Computed values

WMoS4 in Pmmn by PET-OMAD-S (machine-learned potential) (remark: doubtful: it includes the strain energy of another functional's geometry) => relative energy vs. the P6̄m2 ordering with 0% heteroatomic pairs -3.352 meV atom⁻¹